Simulation summary

Task: estimate the HSE12s result for chromium diarsenide (P6₃/mmc) (remark: without LO-TO splitting).
Answer: highest phonon wavenumber at q = 0 (without LO–TO splitting) 440 cm^-1

Q: What does GFN1-xTB (tight binding) give for AgIr7 (P4/mmm) (remark: without LO-TO splitting)?
A: The highest phonon wavenumber at q = 0 (without LO–TO splitting) is 163 cm^-1.

Task: estimate the HSE06 result for Mg2Sc2Pd (I4/mmm) (remark: without LO-TO splitting).
Answer: highest phonon wavenumber at q = 0 (without LO–TO splitting) 266 cm^-1

Q: What does PBEsol give for ZrScRh₁₀ (C2/m) (remark: without LO-TO splitting)?
A: The highest phonon wavenumber at q = 0 (without LO–TO splitting) is 254 cm^-1.

Q: What does AM05 give for RbCsHgTe (F4̄3m) (remark: without LO-TO splitting)?
A: The highest phonon wavenumber at q = 0 (without LO–TO splitting) is 80 cm^-1.

Task: estimate the vdW-DF3-opt2 result for thallium fluoride (P4/nmm) (at 1 gigapascals) (remark: without LO-TO splitting).
Answer: highest phonon wavenumber at q = 0 (without LO–TO splitting) 209 cm^-1

Q: What does LDA give for HfTi₃CN₃ (Pm3̄m) (remark: without LO-TO splitting)?
A: The highest phonon wavenumber at q = 0 (without LO–TO splitting) is 634 cm^-1.

Task: estimate the PET-OMAD-S (machine-learned potential) result for Sn₆O (P3̄1m) (remark: without LO-TO splitting).
Answer: highest phonon wavenumber at q = 0 (without LO–TO splitting) 137 cm^-1